Calculations on the tetragonal GaAl4N5 (100) surface [I-4] (film 7.0 angstroms in thickness) with rSCAN yield an ionisation energy of 5.96 eV.